Computed values

ZnCu$_{2}$Sr$_{2}$ (C2/m), $\mathrm{Au_{Cu}}$, on 1 of 14 sublattice sites; r2SCAN; substitution energy: -1.4 eV
chalcopyrite GaCuS$_{2}$, $\mathrm{Zr_{Cu}}$, on 1 of 8 sublattice sites; DD-RSH-CAM (remark: doubtful); net spin moment of the cell: 1 μB